{"formula": "bare molybdenum(110)", "case": "reaction [C4H9S]* + ZnEt2 → Et* + [C4H9S]ZnEt (ZnEt2 = diethylzinc) at a full inhibitor layer of butanethiol (bound by BuSH → C4H9S* + ½ H2; 5.9 per nm²), 1.54 nm² cell", "xc": "r²SCAN+rVV10", "remark": "not checked against measurements", "E(separated products) − E(separated reactants) [eV]": 2.77}
{"formula": "a-HfO2 (6.7 OH/nm²)", "case": "reaction [C4H10O3Si]H* + HfCl4 → [C4H10O3Si]HfCl3* + HCl at a full inhibitor layer of butyltrihydroxysilane (bound by Si(nBu)(OH)3 + OH* → SiC4H11O3* + H2O; 4.2 per nm²), less one molecule per cell,, 1.19 nm² cell", "xc": "ωB97M-V//r²SCAN+rVV10", "remark": "not checked against measurements; one patch of a glass that a learned potential made; the reference layer relaxed to a lower form", "E(separated products) − E(separated reactants) [eV]": -0.21}
{"formula": "pristine (100) surface of TiN", "case": "reaction [C4H9S]* + InMe3 → Me* + [C4H9S]InMe2 (InMe3 = trimethylindium) at a full inhibitor layer of butanethiol (bound by BuSH → C4H9S* + ½ H2; 5.6 per nm²), 1.78 nm² cell", "xc": "optB88-vdW//r²SCAN+rVV10", "remark": "not checked against measurements; other bonds change too; the reference layer relaxed to a lower form", "E(separated products) − E(separated reactants) [eV]": 1.25}
{"formula": "amorphous SiO2 with 4.1 OH per nm²", "case": "reaction [C6H5O]* + HfCl4 → Cl* + [C6H5O]HfCl3 at a full inhibitor layer of phenol (bound by phenol + OH* → C6H5O* + H2O; 4.1 per nm²), less one molecule per cell,, 1.45 nm² cell", "xc": "rev-vdW-DF2//r²SCAN+rVV10", "remark": "not checked against measurements; one patch of a glass that a learned potential made; the slab has a lower form", "final-state energy with products adsorbed, relative to reactants at infinite separation [eV]": -0.07, "E(separated products) − E(separated reactants) [eV]": 0.60}
{"formula": "bare tungsten(110)", "case": "reaction Hf(NMe2)4 → C8H23HfN4* + H* (by C-H scission; Hf(NMe2)4 = tetrakis(dimethylamido)hafnium) at a full inhibitor layer of butylsilane (bound by SiH3(nBu) → SiC4H11* + ½ H2; 4.7 per nm²), 1.48 nm² cell", "xc": "optB88-vdW//r²SCAN+rVV10", "remark": "not checked against measurements; a product has no bond to the surface, and might desorb", "final-state energy with products adsorbed, relative to reactants at infinite separation [eV]": 0.87}
{"formula": "bare Cu(111)", "case": "reaction Ru(EtCp)2 → C14H17Ru* + H* (by C-H scission; Ru(EtCp)2 = bis(ethylcyclopentadienyl)ruthenium) at a full inhibitor layer of p-toluidine (bound by toluidine → C7H8N* + ½ H2; 4.0 per nm²), less one molecule per cell,, 1.48 nm² cell", "xc": "r²SCAN+rVV10", "remark": "not checked against measurements; the inhibitors move aside, over an unknown barrier", "final-state energy with products adsorbed, relative to reactants at infinite separation [eV]": -0.38}
{"formula": "a-Al2O3 (7.2 OH/nm²)", "case": "reaction Ru(acac)2(CO)2 → Ru(acac)2(CO)* + CO (Ru(acac)2(CO)2 = bis(acetylacetonato)dicarbonylruthenium), 2.22 nm² cell", "xc": "HSE06-D3(BJ)//r²SCAN+rVV10", "remark": "not checked against measurements; one patch of a glass that a learned potential made; the slab has a lower form", "E(separated products) − E(separated reactants) [eV]": -0.11}
{"formula": "silicon (100)-(2×1) surface in which every dimer carries one NH2 group and one hydrogen atom (NH2 always on the same side of the row)", "case": "reaction N-H* + HfCp(NMe2)3 → N-Hf(NMe2)3* + CpH (HfCp(NMe2)3 = (cyclopentadienyl)tris(dimethylamido)hafnium), 1.18 nm² cell", "xc": "HSE06-D3(BJ)//r²SCAN+rVV10", "remark": "not checked against measurements", "final-state energy with products adsorbed, relative to reactants at infinite separation [eV]": -0.38, "E(separated products) − E(separated reactants) [eV]": 0.10, "overall reaction energy, separated reactants to separated products (annealed surface) [eV]": -0.02, "by-product desorption energy [eV]": 0.48}
{"formula": "amorphous Si3N4 with 4.3 NH2 and 4.3 NH per nm², carrying the product of N-H* + Ru(cymene)(chd) → N-Ru(cymene)(chd·H)*", "case": "reaction Ru(cymene)(chd·H)* + H2 → RuH(cymene)* + chd·H2, 1.16 nm² cell", "xc": "rev-vdW-DF2//r²SCAN+rVV10", "remark": "not checked against measurements; its edge-sharing tetrahedra may be unusually reactive; one patch of a glass that a learned potential made; the reference surface relaxed to a lower form; the slab has a lower form; the surface rearranged as it relaxed", "E(separated products) − E(separated reactants) [eV]": 1.13}
{"formula": "amorphous MoO3 surface bearing 4.1 OH groups per square nanometer, a model of the native oxide on Mo metal", "case": "reaction O-H* + Hf(NMe2)4 → O-Hf(NMe2)3* + HNMe2 (Hf(NMe2)4 = tetrakis(dimethylamido)hafnium) at a full inhibitor layer of bis(dimethylamino)dimethylsilane (bound by SiMe2(NMe2)2 + H* → SiC4H12N* + C2H7N; 2.0 per nm²), 1.46 nm² cell", "xc": "rev-vdW-DF2//r²SCAN+rVV10", "remark": "not checked against measurements; one patch of a glass that a learned potential made", "final-state energy with products adsorbed, relative to reactants at infinite separation [eV]": -1.60, "E(separated products) − E(separated reactants) [eV]": -0.67}